PBEsol gives P on the As site (PAs) in As2Mn3O2Sr2 (C2/m) (1 in 8) an average DOS within approximately ±0.4 eV of the Fermi level of 0.512 states/eV per atom, a degree of spin polarisation around EF of -27.21 %, a total magnetization of the cell of 28.02 Bohr magnetons and a max. atomic spin moment ms of 3.269 Bohr magnetons.
r2SCAN predicts that a neutral Cu-on-Al antisite (site 1 of 3) in La2Ir3CuAl4 (C222) (30-atom cell) has an average DOS within approximately ±0.4 eV of the Fermi level of 0.595 states/eV per atom.
BEEF-vdW gives P6Sc5Zr (C2/m) an average DOS within approximately ±0.4 eV of the Fermi level of 0.203 states/eV per atom.
HSE06 predicts that neutral Au on the Mg site (AuMg) (7-fold site) in Au2Mg4Ni (R-3m) (28-atom cell) has an average DOS within approximately ±0.4 eV of the Fermi level of 0.288 states/eV per atom.
rVV10 gives Ca3NZn (Pm-3m) an average DOS within approximately ±0.4 eV of the Fermi level of 0.668 states/eV per atom.
PBEsol+D3(BJ) predicts that AuMg2 (Pnma) has an average DOS within approximately ±0.4 eV of the Fermi level of 0.334 states/eV per atom.
r2SCAN predicts that Al4Co3Rh (P4/mmm) has an average DOS within approximately ±0.4 eV of the Fermi level of 0.424 states/eV per atom.
LDA predicts that neutral Sc on the Bi site (ScBi) in BiP2Sc3 (P6_3/mmc) (36-atom cell) has an average DOS within approximately ±0.4 eV of the Fermi level of 0.461 states/eV per atom.
HISS predicts that SrGa2Al (Pnma) has an average DOS within approximately ±0.4 eV of the Fermi level of 0.229 states/eV per atom.
TM gives AgGe3La2Zn4 (C222) an average DOS within approximately ±0.4 eV of the Fermi level of 0.298 states/eV per atom.
PBEsol predicts that a neutral Pd vacancy (next to 12 Pd) in RhPd4 (R-3m) (35-atom cell) has an average DOS within approximately ±0.4 eV of the Fermi level of 1.663 states/eV per atom.
r2SCAN+rVV10 gives a neutral Y vacancy in Y2RuCoSi2 (P-4m2) (24-atom cell) an average DOS within approximately ±0.4 eV of the Fermi level of 0.547 states/eV per atom.
HSE06 gives Ir11PdTa4 (P4/mmm) (middle pair) an average DOS within approximately ±0.4 eV of the Fermi level of 0.275 states/eV per atom.
rev-vdW-DF2 gives a neutral C interstitial in VWRh6 (P-6m2) (24-atom cell) an average DOS within approximately ±0.4 eV of the Fermi level of 0.742 states/eV per atom.
r2SCAN+rVV10 predicts that MnNi4Y (F-43m) has an average DOS within approximately ±0.4 eV of the Fermi level of 0.714 states/eV per atom, a degree of spin polarisation around EF of -50.56 % and a max. atomic spin moment ms of 4.200 Bohr magnetons.
OFR2 gives Zr substituting for Hf (site 1 of 2) in Hf4NbC5 (C2/m) (1 in 12) an average DOS within approximately ±0.4 eV of the Fermi level of 0.212 states/eV per atom.
optB88-vdW gives Zr on the La site (ZrLa) in GaLaMgPd2 (I-4m2) (1 in 5) an average DOS within approximately ±0.4 eV of the Fermi level of 0.573 states/eV per atom.
SG4 gives Sn on the In site (SnIn) in InPd5Se (P4/mmm) (1 in 4) an average DOS within approximately ±0.4 eV of the Fermi level of 0.472 states/eV per atom.
r2SCAN+D3(BJ) predicts that a neutral Ta monovacancy (VTa) in HfTa2Te8Zr (P-3m1) (36-atom cell) has an average DOS within approximately ±0.4 eV of the Fermi level of 0.433 states/eV per atom.
PBEsol gives GaMgPt2 (P6_3/mmc) an average DOS within approximately ±0.4 eV of the Fermi level of 0.395 states/eV per atom.
r2SCAN predicts that Cd on the Sb site (CdSb) in ordered TiP0.5Sb0.5 (P6_3/mmc) (25% Cd) has an average DOS within approximately ±0.4 eV of the Fermi level of 0.561 states/eV per atom.
r2SCAN gives a neutral N monovacancy (VN) (site 3 of 5) in C2Hf3N5Nb4 (Cm) (42-atom cell) an average DOS within approximately ±0.4 eV of the Fermi level of 0.324 states/eV per atom.
PBEsol predicts that a neutral In monovacancy (VIn) in BIn3N4 (P-43m) (64-atom cell) has an average DOS within approximately ±0.4 eV of the Fermi level of 0.258 states/eV per atom.
AM05 gives Ga on the Si site (GaSi) (site 2 of 3) in Ge2Ru7Si5 (P4/mmm) (20% Ga) an average DOS within approximately ±0.4 eV of the Fermi level of 0.239 states/eV per atom.
LDA gives B on the C site (BC) (site 5 of 6) in C6Mo3Si2Ti (P3m1) (1 in 24) (remark: doubtful: the cells may differ in a second way, such as a distortion that only some of them made, so their differences needn't come from the stated change) an average DOS within approximately ±0.4 eV of the Fermi level of 0.422 states/eV per atom.
OFR2 gives Al on the In site (AlIn) in Ag9In2Sr3 (C2/m) (1 in 4) an average DOS within approximately ±0.4 eV of the Fermi level of 0.422 states/eV per atom.
PBEsol predicts that Ta on the Zr site (TaZr) (site 1 of 2) in MgSnZr6 (P-6m2) (1 in 18) has an average DOS within approximately ±0.4 eV of the Fermi level of 0.861 states/eV per atom.
PBEsol gives Ba2Sr2Cu (P4/mmm) an average DOS within approximately ±0.4 eV of the Fermi level of 1.104 states/eV per atom.
N12 predicts that tau4-Al3FeSi2 (Pbcn) has an average DOS within approximately ±0.4 eV of the Fermi level of 0.266 states/eV per atom.
v2-sregTM predicts that a neutral La monovacancy (VLa) (next to 2 Po and 4 Te) in La4PoTe3 (Pm-3m) (32-atom cell) has an average DOS within approximately ±0.4 eV of the Fermi level of 0.652 states/eV per atom.
HSE06 predicts that D019 Co3Pt (P6_3/mmc) (remark: doubtful: the run may have ended in a false, metastable or unconverged electronic or spin state) has an average DOS within approximately ±0.4 eV of the Fermi level of 0.400 states/eV per atom, a degree of spin polarisation around EF of -56.63 % and a max. atomic spin moment ms of 2.184 Bohr magnetons.
HSE06 predicts that Co2Ni (I4_1/amd) has an average DOS within approximately ±0.4 eV of the Fermi level of 0.393 states/eV per atom, a degree of spin polarisation around EF of -44.68 % and a max. atomic spin moment ms of 2.103 Bohr magnetons.